Simulation summary

At the harmonic transition-state theory on RPBE//rev-vdW-DF2 level, the reaction Pt(CH3)3(Cp)* → Pt(CH2)(CH3)2(Cp)* + H* on Pt(111) shows a log₁₀ of the surface reaction probability per collision from the gas phase at 300 °C of -14.0. According to harmonic transition-state theory on rev-vdW-DF2, HCOOH(ads) → COOH(ads) + H(ads) on Rh(111) at a PF3 precoverage of 3.0 nm⁻² (simulation cell of 1.01 nm² in the surface plane) (remark: this method missed its lab check on clean surfaces' barriers; any barrier to entering the layer is left out) has a log10 of the reactive sticking probability at 300 °C, assuming no blocking by the layer of -0.6. According to harmonic transition-state theory on rev-vdW-DF2, CH3CH(CH3)OH(ads) → CH3CH(CH3)O(ads) + H(ads) on Mo(110) at a CH2CHCHCH2 precoverage of 1.8 nm⁻² (simulation cell of 1.12 nm² in the surface plane) (remark: this method missed its lab check on clean surfaces' barriers; the layer has a lower arrangement that the search missed; any barrier to entering the layer is left out; may be too fast, as any rise to the separated fragments isn't counted) has a log10 of the reactive sticking probability at 300 °C, assuming no blocking by the layer of 0.0. According to harmonic transition-state theory on r²SCAN+rVV10//rev-vdW-DF2, the loss of one Cl atom from adsorbed RuCl2(CO)3 to the Ru(0001) surface, leaving RuCl(CO)3* and Cl*, at a chlorine precoverage of 3.9 atoms per nm² (simulation cell of 1.02 nm² in the surface plane) (remark: the same calculation in rev-vdW-DF2 missed its lab check on clean surfaces' barriers; any barrier to entering the layer is left out; may be too fast, as any rise to the separated fragments isn't counted) has a log10 of the reactive sticking probability at 300 °C, assuming no blocking by the layer of 0.0. At the harmonic transition-state theory on rev-vdW-DF2 level, the reaction Co(iPr-amd)2* → Co(iPr-amd)* + iPr-amd* on Si-terminated CoSi2(111) precovered with 6.1 H per nm² (1.49 nm² cell, iPr-amd: N,N'-diisopropylacetamidinate) (remark: this method missed its lab check on clean surfaces' barriers; the barrier may be far too high, as the path may not begin at the reactant's lowest pose; a lower path may have been missed; any barrier to entering the layer is left out; may be too fast, as any rise to the separated fragments isn't counted) shows a log10 of the reactive sticking probability at 300 °C, assuming no blocking by the layer of -0.2. At the harmonic transition-state theory on optB88-vdW//rev-vdW-DF2 level, the elementary step W(CH3)6* → W(CH3)5* + CH3* on the Si-terminated tetragonal WSi2(112) slab bearing 7.2 H per nm² (simulation cell of 1.24 nm² in the surface plane) (remark: the same calculation in rev-vdW-DF2 missed its lab check on clean surfaces' barriers; any barrier to entering the layer is left out; may be too fast, as any rise to the separated fragments isn't counted) shows a log10 of the reactive sticking probability at 300 °C, assuming no blocking by the layer of -4.6. At the harmonic transition-state theory on rev-vdW-DF2 level, the reaction Ni(EtCp)2* → Ni(cyclo[C(CHCH3)CHCHCHCH])(EtCp)* + H* on Ni/Si-terminated NiSi(111) precovered with 2.6 H per nm² (simulation cell of 1.54 nm² in the surface plane) (remark: this method missed its lab check on clean surfaces' barriers; any barrier to entering the layer is left out; may be too fast, as any rise to the separated fragments isn't counted) shows a log10 of the reactive sticking probability at 300 °C, assuming no blocking by the layer of 0.0. According to harmonic transition-state theory on RPBE//rev-vdW-DF2, the reaction Mo(N(CH3)2)4* → Mo(N(CH3)2)3* + N(CH3)2* on Si-terminated tetragonal MoSi2(112) precovered with 4.8 H per nm² (simulation cell of 1.65 nm² in the surface plane) (remark: the saddle has no imaginary mode on a rigid slab; the surface itself rearranges; any barrier to entering the layer is left out; may be too fast, as any rise to the separated fragments isn't counted) has a log10 of the reactive sticking probability at 300 °C, assuming no blocking by the layer of -13.4. According to harmonic transition-state theory on rev-vdW-DF2, the bond scission step AlCl3* → AlCl2* + Cl* on the Al/Ir-terminated (110) facet of IrAl decorated with Al adatoms at 3.9 nm⁻² (simulation cell of 1.02 nm² in the surface plane) (remark: this method missed its lab check on clean surfaces' barriers; may be too fast, as any rise to the separated fragments isn't counted) has a log₁₀ of the surface reaction probability per collision from the gas phase at 300 °C of 0.0. According to harmonic transition-state theory on r²SCAN+rVV10//rev-vdW-DF2, CH3CH(CH3)OH* → CH3CH(CH3)O* + H* on EtCp-precovered Ir(111) (1.9 EtCp/nm²) (simulation cell of 1.61 nm² in the surface plane) (remark: the same calculation in rev-vdW-DF2 missed its lab check on clean surfaces' barriers; any barrier to entering the layer is left out; may be too fast, as any rise to the separated fragments isn't counted) has a log10 of the reactive sticking probability at 300 °C, assuming no blocking by the layer of -0.6. At the harmonic transition-state theory on r²SCAN+rVV10//rev-vdW-DF2 level, the surface reaction CoH(PF3)4(ads) → Co(PF3)4(ads) + H(ads) on Co/Si-terminated CoSi(100) initially covered with CH3 at 5.1 per nm² (simulation cell of 1.56 nm² in the surface plane) (remark: the same calculation in rev-vdW-DF2 missed its lab check on clean surfaces' barriers; the barrier may be too high, as the path starts above the reactants' lowest state; the slab's lower magnetic state isn't used; may be too fast, as any rise to the separated fragments isn't counted) shows a log10 of the reactive sticking probability at 300 °C, assuming no blocking by the layer of -9.3. According to harmonic transition-state theory on optB88-vdW//rev-vdW-DF2, the reaction SiH3Cl* → SiH3* + Cl* on Si-terminated TaSi2(10-12) precovered with 9.2 Cl per nm² (simulation cell of 1.53 nm² in the surface plane) (remark: the same calculation in rev-vdW-DF2 missed its lab check on clean surfaces' barriers; the layer has a lower arrangement that the search missed; the barrier may be too high, as the path starts above the reactants' lowest state; the surface itself rearranges; counts from the reactant's rearranged layer; the top may be too high, as its layer is in a higher form than the reactant's; may include a further rebuilding of the surface; the layer is metastable) has a log10 of the reactive sticking probability at 300 °C, assuming no blocking by the layer of -27.6. According to harmonic transition-state theory on rev-vdW-DF2, the reaction Ru(EtCp)2* → Ru(cyclo[C(CHCH3)CHCHCHCH])(EtCp)* + H* on Al-terminated RuAl(100) precovered with 2.5 CH3 per nm² (1.61 nm² cell) (remark: this method missed its lab check on clean surfaces' barriers; any barrier to entering the layer is left out; may be too fast, as any rise to the separated fragments isn't counted) has a log10 of the reactive sticking probability at 300 °C, assuming no blocking by the layer of -6.3. At the harmonic transition-state theory on r²SCAN+rVV10//rev-vdW-DF2 level, the dissociation of adsorbed SiH3Cl into adsorbed SiH2Cl and adsorbed H on the Si-terminated (011) surface of MnP-type RhSi (b < a < c setting) precovered with 10.1 F per nm² (simulation cell of 1.58 nm² in the surface plane) (remark: the same calculation in rev-vdW-DF2 missed its lab check on clean surfaces' barriers; the layer has a lower arrangement that the search missed; the saddle has no imaginary mode on a rigid slab; the surface itself rearranges; counts from the reactant's rearranged layer; may include a further rebuilding of the surface; any barrier to entering the layer is left out; the saddle is mainly another motion than the bond's breaking) shows a log10 of the reactive sticking probability at 300 °C, assuming no blocking by the layer of -0.1. According to harmonic transition-state theory on r²SCAN+rVV10//rev-vdW-DF2, the reaction IrF6* → IrF5* + F* on Si-terminated IrSi(011) (axes b < a < c) precovered with 7.6 CH3 per nm² (1.57 nm² cell) (remark: the same calculation in rev-vdW-DF2 missed its lab check on clean surfaces' barriers; the layer rearranges into a higher form than its reference, and a lower one may exist; any barrier to entering the layer is left out; may be too fast, as any rise to the separated fragments isn't counted) has a log10 of the reactive sticking probability at 300 °C, assuming no blocking by the layer of 0.0. At the harmonic transition-state theory on r²SCAN+rVV10//rev-vdW-DF2 level, Si3H8* → SiH3SiH2SiH2* + H* over Si-terminated NiSi2(111) in the presence of 7.8 CO per nm² (simulation cell of 1.15 nm² in the surface plane) (remark: the same calculation in rev-vdW-DF2 missed its lab check on clean surfaces' barriers; the layer has a lower arrangement that the search missed; the surface itself rearranges; counts from the reactant's rearranged layer; the top may be too high, as its layer is in a higher form than the reactant's; the layer is metastable; any barrier to entering the layer is left out) shows a log10 of the reactive sticking probability at 300 °C, assuming no blocking by the layer of -7.0. According to harmonic transition-state theory on r²SCAN+rVV10//rev-vdW-DF2, the reaction Ti(CH3)2Cp2* → Ti(CH3)Cp2* + CH3* on Si-terminated C54-TiSi2(111) precovered with 13.2 H per nm² (1.82 nm² cell) (remark: the same calculation in rev-vdW-DF2 missed its lab check on clean surfaces' barriers; the layer has a lower arrangement that the search missed; the surface itself rearranges; counts from the reactant's rearranged layer; the top may be too high, as its layer is in a higher form than the reactant's; the search may have missed a lower arrangement of the layer; may include a further rebuilding of the surface; any barrier to entering the layer is left out; only an estimate, as no saddle converged; may be too fast, as any rise to the separated fragments isn't counted) has a log10 of the reactive sticking probability at 300 °C, assuming no blocking by the layer of -8.5. According to harmonic transition-state theory on r²SCAN+rVV10//rev-vdW-DF2, the reaction Al(N(CH3)2)3* → Al(N(CH3)2)2* + N(CH3)2* on Al/Ni-terminated NiAl(110) precovered with 2.4 dmap per nm² (1.64 nm² cell, dmap: 1-dimethylamino-2-propoxide) (remark: the same calculation in rev-vdW-DF2 missed its lab check on clean surfaces' barriers; the layer has a lower arrangement that the search missed; the surface itself rearranges; the layer rearranges into a higher form than its reference, and a lower one may exist; any barrier to entering the layer is left out; may be too fast, as any rise to the separated fragments isn't counted) has a log10 of the reactive sticking probability at 300 °C, assuming no blocking by the layer of -9.1. At the harmonic transition-state theory on RPBE//rev-vdW-DF2 level, the reaction SiHCl3* → SiHCl2* + Cl* on Si-terminated Mo3Si(110) precovered with 3.7 N(CH3)2 per nm² (1.35 nm² cell) (remark: the barrier may be too high, as the path starts above the reactants' lowest state; the search may have missed a lower arrangement of the layer; a lower path may have been missed; DFT didn't follow the whole path) shows a log10 of the reactive sticking probability at 300 °C, assuming no blocking by the layer of -26.1. According to harmonic transition-state theory on optB88-vdW//rev-vdW-DF2, AlCl3* → AlCl2* + Cl* over Al-terminated Al3Ta(110) in the presence of 8.6 CH3 per nm² (simulation cell of 1.4 nm² in the surface plane) (remark: the same calculation in rev-vdW-DF2 missed its lab check on clean surfaces' barriers; the layer has a lower arrangement that the search missed; any barrier to entering the layer is left out; no saddle was found on the path; may be too fast, as any rise to the separated fragments isn't counted) has a log10 of the reactive sticking probability at 300 °C, assuming no blocking by the layer of -15.2.